Calculated properties

Within HSE03, a neutral vacancy on the silicon sublattice (site 5 of 15) in trigonal ordered Sn₀.₀₆₂₅Si₀.₉₃₇₅ (P3m1, #156) (64 atoms per supercell) is found to have an electronic density of states near the Fermi level (within about 0.4 eV) of 0.077 states/eV per atom.

A (100)-oriented surface of tetragonal ScPtAg (P4/nmm, #129) (8.7 Å thin film) was studied in rev-vdW-DF2 (remark: doubtful), where its electronic density of states near the Fermi level (within about 0.2 eV) equals 0.541 states/eV per atom.

Within HSE06 hybrid DFT, a (100)-oriented surface of orthorhombic SrAs (Immm, #71) (9.1 Å thin film) is found to have an EA of 2.37 eV.

orthorhombic TaNb₅Mo₆ (Immm, #71) was studied in DFT (PBEsol), where its formation energy equals -0.14 eV/atom.

orthorhombic ordered ZrRhIn₀.₇₅Ga₀.₂₅ (Imm2, #44) was studied in r2SCAN meta-GGA, where its V/N equals 18.3 Å³/atom.

Within BLYP, a (112̄0)-oriented surface of trigonal LaAu₂ZnGa₂ (P3̄m1, #164) (8.8 Å thin film) is found to have a vacuum work function of 3.36 eV.

NdNi2Sb2 (P4/nmm) was studied in HSE06 hybrid DFT, where its net magnetic moment μ equals 0.77 μ_B/atom.

Within N12, a neutral fluorine interstitial defect in monoclinic TaSn₂SSe₅ (Cm, #8) (27 atoms per supercell) is found to have an electronic density of states near the Fermi level (within about 0.4 eV) of 0.258 states/eV per atom.

tetragonal CaY₃Ag₄ (P4/mmm, #123) was studied in r2SCAN+SOC, where its electronic density of states near the Fermi level (within about 0.4 eV) equals 0.676 states/eV per atom.

Substitutional bismuth on the calcium site in rock-salt burnt lime (sublattice concentration 1/16) was studied in HSE06 hybrid DFT, where its calculated width of the largest electronic gap close to EF equals 3.905 eV, its calculated HOMO-LUMO energy gap ΔEHL equals 0.000 eV, its net magnetic moment of the simulation cell (spin only) equals 1 μ_B and its maximum local spin moment equals 0.328 μ_B. In the lab, undoped CaO (Fm-3m) shows a band gap of 7.0 eV.

Within DFT (PBEsol), the (110) surface of NbRhCuIn (F-43m) (11.1 Å film) is found to have a γ_surf of 1.86 J/m².

Within DFT (PBEsol), a neutral vacancy on the nitrogen sublattice (site 2 of 8) in monoclinic ordered Sc₀.₃₇₅Ga₀.₁₂₅Al₀.₅N (Cm, #8) (32 atoms per supercell) (remark: doubtful) is found to have a net magnetic moment of the simulation cell (spin only) of 0.500 μ_B and a maximum local spin moment of 0.045 μ_B.

Within PET-OMat-S (machine-learned potential), Mg8Bi (I4/mmm) (remark: without LO-TO splitting) is found to have a highest Γ-point phonon frequency of 230 1/cm.

Na2InRhSe4 (P2/m) was studied in DFT-LDA (remark: doubtful: it includes the strain energy of another functional's geometry), where its mixing energy relative to NaRhSe₂ and NaInSe₂ in the R3̄m structure equals 16.07 meV/atom.

Substitutional cadmium on the indium site (site 2 of 3) in monoclinic In₅Se₆ (C2/m, #12) (sublattice concentration 1/15) was studied in r2SCAN meta-GGA, where its lattice parameter a equals 6.995 Å, its lattice parameter b equals 12.07 Å, its c-axis lattice parameter equals 7.064 Å, its ⟨d⟩ from the doped site to its 6 NNs equals 2.845 Å and its lattice volume change on a per-atom basis equals -1.038 %.

P substituting for C (site 1 of 2) in C (R-3m) (1 in 64) was studied in r2SCAN meta-GGA, where its net magnetic moment of the simulation cell (spin only) equals 1 μ_B and its maximum local spin moment equals 0.068 μ_B.

trigonal LaZrSbO₆ (P312, #149) was studied in MACE-MPA-0 (machine-learned potential), where its C44 equals 48.79 GPa, its ν_VRH equals 0.313, its isotropic aggregate VP equals 5.833 km/s, its polycrystalline shear wave velocity equals 3.043 km/s and its elastic Debye temperature θD equals 411.8 K.

Within HSE06 hybrid DFT, substitutional magnesium on the scandium site in orthorhombic LaLuSc₂O₆ (Imm2, #44) (sublattice concentration 1/6) is found to have a ΔE_sub of 5.49 eV.

The (100) surface of Ca2Sc2Sb2P (I4/mmm) (9.7 Å film) was studied in r2SCAN+SOC, where its electronic density of states near the Fermi level (within about 0.2 eV) equals 0.639 states/eV per atom.

Pb substituting for Ga in K2LiGaAs2 (Cmce) (1 in 4) was studied in r2SCAN meta-GGA, where its lattice parameter a equals 12.77 Å, its lattice parameter b equals 15.38 Å, its c-axis lattice parameter equals 6.331 Å, its ⟨d⟩ from the doped site to its 4 NNs equals 2.844 Å and its lattice volume change on a per-atom basis equals 4.682 %.

W substituting for Sn in α-PbO2-type SnO2 (Pbcn) (1 in 8) was studied in DFT (PBEsol) (remark: doubtful: the cell isn't fully relaxed), where its net magnetic moment of the simulation cell (spin only) equals 1.393 μ_B and its maximum local spin moment equals 0.556 μ_B.

A neutral vacancy on the lithium sublattice in monoclinic LiVF₆ (C2/m, #12) (32 atoms per supercell) was studied in r2SCAN meta-GGA, where its mean radial displacement of the defect's first coordination shell (positive outward) equals 0.046 Å and its maximum displacement of a host atom from its unrelaxed position equals 0.104 Å.

A (110)-oriented surface of cubic ScZrZn₂ (Fm3̄m, #225) (7.0 Å thin film) was studied in r2SCAN meta-GGA, where its electronic density of states near the Fermi level (within about 0.2 eV) equals 0.947 states/eV per atom.

Substitutional platinum on the palladium site in orthorhombic MgPdNiO₄ (Imma, #74) (sublattice concentration 1/4) was studied in r2SCAN+rVV10, where its electronic density of states near the Fermi level (within about 0.4 eV) equals 0.184 states/eV per atom, its spin polarization around the Fermi energy equals 32.74 %, its net magnetic moment of the simulation cell (spin only) equals 7.833 μ_B and its maximum local spin moment equals 1.648 μ_B.